compound & space group & system & theory & remark & configurational energy (Cmm2 ordering taken as zero) [meV/atom] \\
\hline
V2MoO8 & P1 & Cm order & r2SCAN & doubtful: a label or description may not fit the structure that was computed & 14.78 \\
Ga$_2$In$_2$P$_3$As & I$\bar{4}$m2 & - & sX-LDA & doubtful: it includes the strain energy of another functional's geometry & 12.17 \\